DFT results

Crystal, Symmetry, Method, Remark, RPBE-calculated ΔE_ads(H) − ΔE_ads(CO) [eV]
ScHfAsP, P63/mmc, RPBE, +1.18 eV on another face, 1.45